Calculated properties

HSE06-D3(BJ)//r2SCAN+rVV10 with a ωB97M-V cluster correction run on geminal-silanol-terminated α-quartz SiO2(0001) (9.7 OH nm⁻²), etch step (*O)2SiF2 + HCl(g) + NH3(g) → (*O)SiClF2 + *OH + NH3(g) (HCl breaking the Si-O back bond, with NH3 as the proton's relay), in-plane cell area of 1.44 nm² (remark: r2SCAN+rVV10 missed its lab check on barriers; a higher saddle may lie on the way; the saddle covers only a later part of the step) finished: relative TS energy (separated reactants = 0) = 0.39 eV